Simulation summary

Task: estimate the RPBE//rev-vdW-DF2 result for the reaction MoOI2* → MoOI* + I* on Mo(110) (remark: the top lies below the separated reactants or products).
Answer: transition-state energy relative to the adsorbed reactant -0.02 eV

Task: estimate the rev-vdW-DF2 result for F atom transfer from adsorbed AlF2 to the Al-terminated RuAl(100) surface, leaving AlF* (remark: this method missed its lab check).
Answer: transition-state energy relative to the adsorbed reactant 0.59 eV

Task: estimate the RPBE//rev-vdW-DF2 result for decomposition of adsorbed Rh(CH2CHCH)(CO)2 to adsorbed Rh(CO)2 and adsorbed CH2CHCH on Rh(111) with 9.9 preadsorbed O atoms per nm² (1.01 nm² cell) (remark: the layer rearranges into a higher form than its reference, and a lower one may exist; the search may have missed a lower arrangement of the layer).
Answer: transition-state energy relative to the adsorbed reactant 1.34 eV and transition-state energy relative to the separately adsorbed products 1.60 eV

Task: estimate the optB88-vdW//rev-vdW-DF2 result for PH2* dissociation to PH* + H* at the (111) surface of iridium (remark: the same calculation in rev-vdW-DF2 missed its lab check).
Answer: transition-state energy relative to the adsorbed reactant 0.30 eV

Q: What does r2SCAN+rVV10//rev-vdW-DF2 give for the reaction Ti(N(CH3)2)2Cl* → Ti(N(CH3)2)Cl* + N(CH3)2* on Si-terminated C49-TiSi2(021) (axes a < c < b) (remark: the same calculation in rev-vdW-DF2 missed its lab check)?
A: The transition-state energy relative to the adsorbed reactant is 0.10 eV.

Task: estimate the RPBE//rev-vdW-DF2 result for the reaction Co(Me-amd)2* → Co(CH3NC(CH3)NCH2)(Me-amd)* + H* on Al/Co-terminated CoAl(110) (Me-amd: N,N'-dimethylacetamidinate).
Answer: transition-state energy relative to the adsorbed reactant 0.64 eV and energy of the activated complex relative to the reactant in the gas phase -0.06 eV

Q: What does RPBE//rev-vdW-DF2 give for the reaction Ti(NH2)Cl4* → Ti(NH2)Cl3* + Cl* on N/Ti-terminated TiN(100)?
A: The transition-state energy relative to the adsorbed reactant is 0.69 eV.

Task: estimate the optB88-vdW//rev-vdW-DF2 result for the elementary step Ru(cyclo[CCHCHCHCHCH])(CHD)* → Ru(CHD)* + cyclo[CCHCHCHCHCH]* over Ru(10-15) (chd: 1,3-cyclohexadiene) (remark: the same calculation in rev-vdW-DF2 missed its lab check).
Answer: transition-state energy relative to the adsorbed reactant 1.30 eV

Task: estimate the r2SCAN+rVV10//rev-vdW-DF2 result for Cl atom transfer from adsorbed MoOCl2 to the Si-terminated Mo3Si(110) surface, leaving MoOCl* (remark: the same calculation in rev-vdW-DF2 missed its lab check; the saddle is mainly another motion than the bond's breaking).
Answer: transition-state energy relative to the adsorbed reactant 0.12 eV

Q: What does optB88-vdW//rev-vdW-DF2 give for the reaction Ta(CH3)2* → Ta(CH3)* + CH3* on Al-terminated Al3Ta(110) (remark: the same calculation in rev-vdW-DF2 missed its lab check; the saddle has no imaginary mode on a rigid slab)?
A: The transition-state energy relative to the adsorbed reactant is 0.81 eV.

Q: What does optB88-vdW//rev-vdW-DF2 give for the reaction Mo(N(CH3)2)3* → Mo(N(CH3)2)2* + N(CH3)2* on Mo/N-terminated β-Mo2N(001) (remark: the same calculation in rev-vdW-DF2 missed its lab check; the program warned about an electronic state)?
A: The transition-state energy relative to the adsorbed reactant is 0.88 eV.

Task: estimate the RPBE//rev-vdW-DF2 result for NO* dissociation to N* and O* on the Co(0001) surface.
Answer: transition-state energy relative to the adsorbed reactant 1.22 eV

Task: estimate the rev-vdW-DF2 result for Al(C2H5)Cl* dissociation to Al(C2H5)* + Cl* on the Al3Sc(111) surface exposing both Al and Sc (remark: this method missed its lab check).
Answer: transition-state energy relative to the adsorbed reactant 0.21 eV

Q: What does RPBE//rev-vdW-DF2 give for scission of SiF2CH3* into SiFCH3* and F* on the (100) face of the δ phase of Ni2Si terminated by Ni (axes b < a < c)?
A: The transition-state energy relative to the adsorbed reactant is 0.92 eV.

Task: estimate the r2SCAN+rVV10//rev-vdW-DF2 result for CH3C(CH)NC(CH3)(O)NC(CH2)CH2* dissociation to CH3C(CH)NC(CH3)NC(CH2)CH2* + O* at the (111) surface of copper (remark: the same calculation in rev-vdW-DF2 missed its lab check).
Answer: transition-state energy relative to the adsorbed reactant 0.36 eV

Q: What does RPBE//rev-vdW-DF2 give for the reaction Pt(CH2)(CH3)(cod)* → Pt(CH3)(cod)* + CH2* on Si-terminated PtSi(011) (axes b < a < c) (cod: 1,5-cyclooctadiene)?
A: The transition-state energy relative to the adsorbed reactant is 0.85 eV.

Q: What does r2SCAN+rVV10//rev-vdW-DF2 give for the elementary step CH2CHCHCH* → CHCHCHCH* + H* on Si-terminated MoSi2(10-11) (hexagonal phase) (remark: the same calculation in rev-vdW-DF2 missed its lab check; the barrier may be far too high, as the path may not begin at the reactant's lowest pose)?
A: The transition-state energy relative to the adsorbed reactant is 0.78 eV.

Q: What does RPBE//rev-vdW-DF2 give for the breakup of surface-bound TaNF2 into surface-bound TaF2 and N fragments on (10-11)-oriented, N-terminated epsilon-phase TaN (remark: the saddle has no imaginary mode on a rigid slab)?
A: The transition-state energy relative to the adsorbed reactant is 1.34 eV.

Q: What does rev-vdW-DF2 give for the reaction HCN* → CH* + N* on Si-terminated NiSi2(111) (remark: this method missed its lab check; only an estimate, as no saddle converged)?
A: The transition-state energy relative to the adsorbed reactant is 2.11 eV and the energy of the activated complex relative to the reactant in the gas phase is 1.28 eV.

Q: What does r2SCAN+rVV10//rev-vdW-DF2 give for Rh(C2H5)F3* dissociation to Rh(C2H5)F2* + F* on the RhAl(110) surface exposing both Al and Rh (remark: the same calculation in rev-vdW-DF2 missed its lab check)?
A: The transition-state energy relative to the adsorbed reactant is 0.43 eV.

Task: estimate the RPBE//rev-vdW-DF2 result for the reaction (Cp)* → cyclo[CCHCHCHCH]* + H* on Al-terminated γ-TiAl(110).
Answer: transition-state energy relative to the adsorbed reactant 1.25 eV

Q: What does r2SCAN+rVV10//rev-vdW-DF2 give for the formation of Al(N(CH3)2)* and F* from Al(N(CH3)2)F* on the IrAl(110) surface terminated by aluminum and iridium (remark: the same calculation in rev-vdW-DF2 missed its lab check)?
A: The transition-state energy relative to the adsorbed reactant is 1.41 eV.

Q: What does RPBE//rev-vdW-DF2 give for the reaction Ti(N(CH3)2)* → Ti(CH3NCH2)* + H* on Al-terminated Al3Ti(110) (remark: the program warned about an electronic state; the barrier may be too low, as DFT didn't follow the whole path)?
A: The transition-state energy relative to the adsorbed reactant is 0.62 eV.

Task: estimate the RPBE//rev-vdW-DF2 result for the reaction Ni(Me-amd)* → Ni* + Me-amd* on Al/Ni-terminated NiAl(110) (Me-amd: N,N'-dimethylacetamidinate) (remark: the saddle has no imaginary mode on a rigid slab).
Answer: transition-state energy relative to the adsorbed reactant 0.78 eV